DFT results

| formula | space group | system | method | result |
|---|---|---|---|---|
| trigonal CaBeZn2S4 | P3m1, no. 156 | - | HSE06 | lowest optical phonon at the zone centre (negative if imaginary) 20.31 cm⁻¹ |
| rhombohedral ordered Sc0.5Ga0.5N | R-3m, no. 166 | +2.4% uniaxial deformation along [11-20] | PBEsol | energy relative to the unstrained cell 4.722 meV/atom; uniaxial stress, positive in tension 6.137 GPa |
| tetragonal CuCd2GaTe4 | I-4, no. 82 | - | LDA | volume 29.4 Å³ per atom |
| CdZn5S4Se2 | P3m1 | - | HSE06 | theoretical smallest direct gap 1.858 eV; hole mass (harmonic mean over directions) 0.489 m_e |
| orthorhombic Rb4Li2BiSb | Amm2, no. 38 | +3% uniaxial deformation along [001] | WC | theoretical smallest direct gap 0.633 eV |
| monoclinic K3In2GaO6 | C2/m, no. 12 | - | PBEsol | elastic Debye temperature 446.8 K |
| tetragonal Pt2RhAl | P4/mmm, no. 123 | - | optB86b-vdW | formation energy -0.62 eV per atom |
| cubic Be5Cu | F-43m, no. 216 | - | HSE06 | formation energy -0.05 eV per atom |
| HfNbPd | P4/nmm | - | optB88-vdW | formation energy -0.46 eV per atom |
| trigonal Zr2VC3 | P-3m1, no. 164 | - | PET-OMAD-S (machine-learned potential) | elastic constant C44 188.7 GPa; Poisson's ratio (Hill average) 0.217; longitudinal speed of sound in a polycrystal 8.436 km/s; transverse speed of sound in a polycrystal 5.074 km/s; elastic Debye temperature 745.2 K |
| orthorhombic ordered BaSn0.5Ge0.5 | Amm2, no. 38 | +2.25% biaxial strain in (001), no Poisson relaxation | HSE06 | density of states within about 0.2 eV of the Fermi level 0.244 states/eV per atom; mean Fermi velocity 3.438 10⁵ m/s; energy relative to the unstrained cell 8.082 meV/atom; mean in-plane stress, positive in tension 1.529 GPa |
| orthorhombic MgZn3S3Se | Amm2, no. 38 | - | r2SCAN | longest distance from Se to its first shell of neighbours 2.459 Å |
| BaSbAs | Amm2 | at 4.5 GPa | r2SCAN | volume 29.6 Å³ per atom |
| monoclinic InGaAlSb2As | Cc, no. 9 | - | r2SCAN | hole mass (harmonic mean over directions) 0.116 m_e; highest zone-centre vibration of the computed cell 331.4 cm⁻¹; energy of mixing from InGaAlAs3 and InGaAlSb3 in the Cc structure 9.173 meV/atom |
| tetragonal ZrRu4Ga3 | P4/mmm, no. 123 | - | r2SCAN+rVV10 | volume 14.3 Å³ per atom |
| monoclinic SnSi3Ge3C | Cm, no. 8 | - | r2SCAN | volume 19.6 Å³ per atom |